Calculated properties

low-density non-crystalline InGaZnO4 (mass density 5.24 g/cm³), In atom (bonded to 5 O; 2.74 Å from the defect) at interstitial H (charge +1; as a hydroxyl; nearest metals Zn at 2.6 Å, In at 2.6 Å, In at 2.7 Å, Zn at 2.9 Å and Zn at 3.1 Å) by HSE06 on r2SCAN geometries (remark: such values missed their lab check, which had only other elements; a learned potential made the glass) → QCC C_Q for In-115 266 MHz